Simulation summary

Calculations on Au replacing Hf in polar orthorhombic HfO2 [Pca21, #29] (using elemental reference phases for the atomic chemical potentials) with rev-vdW-DF2 with HSE06 band edges (remark: not checked against measurements) yield a defect formation enthalpy with the Fermi energy at midgap of 10.85 eV and a thermodynamically stable charge state at E_F = E_VBM + E_g/2 of -1 e.

Calculations on Ge replacing Ti in cubic O3SrTi (using elemental reference phases for the atomic chemical potentials) with r2SCAN with HSE06 band edges (remark: not checked against measurements) yield a defect formation enthalpy with the Fermi energy at midgap of 4.79 eV and a thermodynamically stable charge state at E_F = E_VBM + E_g/2 of 0.00 e.

Calculations on Bi replacing Sn in rutile O2Sn (using elemental reference phases for the atomic chemical potentials) with r2SCAN with HSE06 band edges (remark: not checked against measurements) yield a defect formation enthalpy with the Fermi energy at midgap of 2.34 eV and a thermodynamically stable charge state at E_F = E_VBM + E_g/2 of 1 e.

Calculations on Li on Sn's site in α-SnO [P4/nmm] (with the pure elements as reservoirs) with r2SCAN+rVV10 with HSE06 band edges (remark: an unsure finite-size correction; not checked against measurements) yield a defect formation enthalpy with the Fermi energy at midgap of -1.47 eV and a thermodynamically stable charge state at E_F = E_VBM + E_g/2 of -1 e.

Calculations on Y on B's site in Al7BN8 [Cm] (an ordered alloy, with the pure elements as reservoirs) with rev-vdW-DF2 with HSE06 band edges (remark: not converged with the cell's size; not checked against measurements) yield a defect formation enthalpy with the Fermi energy at midgap of -1.76 eV and a thermodynamically stable charge state at E_F = E_VBM + E_g/2 of 0.00 e.

Calculations on As replacing Se in cristobalite-like GeSe2 [I-42d, #122] (using elemental reference phases for the atomic chemical potentials) with HSE (remark: not checked against measurements) yield a defect formation enthalpy with the Fermi energy at midgap of 1.34 eV, a thermodynamically stable charge state at E_F = E_VBM + E_g/2 of 0.00 e, a formation energy in the +1 charge state with the Fermi level at the valence band maximum of 0.89 eV, a formation energy in the 0 charge state with the Fermi level at the valence band maximum of 1.34 eV and a formation energy in the -1 charge state with the Fermi level at the valence band maximum of 2.71 eV.

With rev-vdW-DF2 with HSE06 band edges, we obtain for Si on Al's site in rhombohedral LaAlO3 [R-3c] (with the pure elements as reservoirs) (remark: not checked against measurements) a defect formation enthalpy with the Fermi energy at midgap of 0.82 eV and a thermodynamically stable charge state at E_F = E_VBM + E_g/2 of 1 e.

Calculations on a Mg interstitial defect in hafnium zirconium oxide HfZrO4 [P21, #4] (ordered compound, μ_i set to the pure elements) with HSE (remark: a lower state may be missing; not checked against measurements) yield a defect formation enthalpy with the Fermi energy at midgap of 0.42 eV, a thermodynamically stable charge state at E_F = E_VBM + E_g/2 of 2 e, a formation energy in the +2 charge state with the Fermi level at the valence band maximum of -5.32 eV, a formation energy in the +1 charge state with the Fermi level at the valence band maximum of -0.52 eV and a formation energy in the 0 charge state with the Fermi level at the valence band maximum of 4.47 eV.

With r2SCAN with HSE06 band edges, we obtain for interstitial Pd in bixbyite In2O3 [Ia-3] (with the pure elements as reservoirs) (remark: a lower state may be missing; not checked against measurements) a defect formation enthalpy with the Fermi energy at midgap of 1.94 eV and a thermodynamically stable charge state at E_F = E_VBM + E_g/2 of 2 e.

Calculations on Ru replacing Ta in B-O5Ta2 (using elemental reference phases for the atomic chemical potentials) with HSE (remark: a hybrid suits this metal reservoir poorly; not checked against measurements) yield a defect formation enthalpy with the Fermi energy at midgap of 7.76 eV, a thermodynamically stable charge state at E_F = E_VBM + E_g/2 of -1 e, a formation energy in the +3 charge state with the Fermi level at the valence band maximum of 5.40 eV, a formation energy in the +2 charge state with the Fermi level at the valence band maximum of 5.86 eV, a formation energy in the +1 charge state with the Fermi level at the valence band maximum of 6.68 eV and a formation energy in the 0 charge state with the Fermi level at the valence band maximum of 7.79 eV.

Calculations on a B interstitial defect in wurtzite CdS [P63mc, #186] (using elemental reference phases for the atomic chemical potentials) with r2SCAN+rVV10 with HSE06 band edges (remark: a lower state may be missing; an unsure finite-size correction; not checked against measurements) yield a defect formation enthalpy with the Fermi energy at midgap of 2.50 eV and a thermodynamically stable charge state at E_F = E_VBM + E_g/2 of 3 e.

With rev-vdW-DF2 with HSE06 band edges, we obtain for Fe replacing Ti in anatase O2Ti (using elemental reference phases for the atomic chemical potentials) (remark: not checked against measurements) a defect formation enthalpy with the Fermi energy at midgap of 6.51 eV and a thermodynamically stable charge state at E_F = E_VBM + E_g/2 of 0.00 e.

Calculations on Na on Al's site in alpha-Al2O3 [R-3c] (with the pure elements as reservoirs) with HSE (remark: not checked against measurements) yield a defect formation enthalpy with the Fermi energy at midgap of 4.58 eV, a thermodynamically stable charge state at E_F = E_VBM + E_g/2 of -2 e, a formation energy in the 0 charge state with the Fermi level at the valence band maximum of 10.44 eV, a formation energy in the -1 charge state with the Fermi level at the valence band maximum of 11.12 eV and a formation energy in the -2 charge state with the Fermi level at the valence band maximum of 12.69 eV.

Calculations on a Zn interstitial defect in gallium aluminum nitride GaAl7N8 [Cm, #8] (ordered compound, μ_i set to the pure elements) with HSE (remark: a lower state may be missing; not checked against measurements) yield a defect formation enthalpy with the Fermi energy at midgap of 5.81 eV, a thermodynamically stable charge state at E_F = E_VBM + E_g/2 of 2 e, a formation energy in the +2 charge state with the Fermi level at the valence band maximum of 0.58 eV, a formation energy in the 0 charge state with the Fermi level at the valence band maximum of 8.19 eV and a formation energy in the -2 charge state with the Fermi level at the valence band maximum of 18.37 eV.

Calculations on Li replacing Zr in zirconium oxide ZrO2 [P42/nmc, #137] (using elemental reference phases for the atomic chemical potentials) with r2SCAN with HSE06 band edges (remark: not checked against measurements) yield a defect formation enthalpy with the Fermi energy at midgap of 6.77 eV and a thermodynamically stable charge state at E_F = E_VBM + E_g/2 of -3 e.

With r2SCAN with HSE06 band edges, we obtain for C replacing O in normal spinel Al2MgO4 (using elemental reference phases for the atomic chemical potentials) (remark: not checked against measurements) a defect formation enthalpy with the Fermi energy at midgap of 10.29 eV and a thermodynamically stable charge state at E_F = E_VBM + E_g/2 of 0.00 e.